DFT results

formula & symmetry & system & theory & result \\
\hline
Ba$_3$W$_2$O$_9$ & R-3c, rhombohedral & - & AMSET without the carriers' screening of phonons (r²SCAN's bands fitted to HSE06's, with spin-orbit coupling) & polar optical phonon (POP) fraction of intrinsic electron scattering at 900 K 99 %; ratio of the maximum n-type power factor along the best axis to the worst-axis power factor at the same carrier concentration (AMSET, 900 K) 1.6; AMSET power factor at 900 K and optimal electron doping along the most favourable axis 0.7 μW/(cm K²); electron conductivity σ$_n$ at 900 K (10¹⁹ electrons/cm³, AMSET) 0.00 S/cm; μ$_e$ (n = 10¹⁹ cm⁻³, 900 K, AMSET) 0.0 cm2/V·s \\
Na$_2$MgSn$_2$S$_6$ & C2/m, monoclinic & - & r²SCAN+rVV10 & mass per unit volume 3.47 g/cm3; E$_{compound}$ − E$_{competing}$ phases -13 meV atom⁻¹; cohesive energy of the solid 3.72 eV/atom \\
ScZr$_2$N$_2$ & Immm, orthorhombic & - & DFT-PBEsol & square-wire resistivity ρ (w = 8 nm, T = 300 K) 31.6 micro-ohm cm \\
CdGeO$_3$ & C2/c, monoclinic & - & r²SCAN with independent particles and HSE06's gap, at long wavelengths & zero-frequency birefringence at the independent-particle level 0.040; zero-frequency IPA refractive index n(0) 1.85 \\
orthorhombic Cr$_2$Mo$_3$O$_{12}$ & Pbcn, orthorhombic & - & r²SCAN+U & theoretical E$_{gap}$ 2.93 eV \\
Li$_2$Mg$_3$Si$_2$ & R3m, rhombohedral & - & r²SCANh & ΔH$_f$ -0.24 eV/atom \\
NiMnIn$_2$O$_6$ & P2$_1$/c, monoclinic & - & r²SCAN+U & modulus of rigidity 87 GPa; Young's modulus 227 GPa \\
RbHoTe4 & P4/nbm & - & Boltzmann equation in the hybrid HSE06 & HSE06 BTE fraction of phonon thermal conductivity arising from intermode tunneling at 300 K 9.11 %; anisotropy factor κ$_{lat}$(max)/κ$_{lat}$(min) at T = 300 K from the BTE with the HSE06 hybrid functional 3.62; lowest directional lattice thermal conductivity at 300 K from the Boltzmann transport equation with HSE06 0.41 W/m·K; avg. phonon linewidth/frequency (300 K, BTE, HSE06) 2.50 %; κ$_l$,avg (HSE06, T = 300 K) 1.1 W/m·K \\
KSmPdO$_3$ & C2/m, monoclinic & - & HSE06, of the electrons alone, at long wavelengths & birefringence 0.310; real part of the refractive index 2.071 \\
Ga$_2$SiTe & I-42d, tetragonal & gap: HSE06, wavelength: 2000, thickness: 500 & r²SCAN with independent particles and HSE06's gap, at 2000 nm & sub-direct-gap refractive index n(2000 nm) 3.439; optical birefringence at λ = 2000 nm (provided ħω is below the direct bandgap) 0.034 \\
Zn$_2$Sc$_2$O$_5$ & R3m, rhombohedral & - & hybrid DFT (HSE06) & electronic contribution to the dielectric constant 3.76; lowest optical phonon frequency at Γ 81 cm^-1; highest optical phonon frequency for q → 0 including the nonanalytic term 783 cm^-1 \\
Ag$_2$PbS$_3$ & P2$_1$/c, monoclinic & (10-2) facet & DFT (r2SCAN) & surface energy per unit area 0.05 J m⁻² \\